Calculated properties

r²SCAN gives Ca2Ga3Al in Fmmm an interband ε2 at 3 eV of 16 and an interband ε2 at 5 eV of 5.7. r²SCAN gives johachidolite (CaAlB3O7) a m*_DOS (electrons) of 0.96 m_e, an effective density of states in the conduction band at 300 K of 2.4e+19 cm⁻³, an energy of the next conduction band above the lowest one of 0.39 eV, an effective hole mass of 2.6 m_e, a density of states effective mass of holes of 8.2 m_e and a valence band effective density of states Nv at 300 K of 5.9e+20 cm⁻³. r²SCAN predicts that ScCuB4 in Pbam has a nearest-neighbour B–B distance of 1.71 angstrom, a shortest Cu–B distance of 2.20 angstrom and a shortest Sc–B distance of 2.52 angstrom. r²SCAN predicts that tetragonal Pd2CuZn5 in I4/mmm, no. 139 has a volume-normalized absorption cross section of a small nanosphere in water (400–700 nm) of 28 μm²/μm³ and a volume-normalized absorption cross section of a small nanosphere in water (700–1350 nm) of 2.4 μm²/μm³.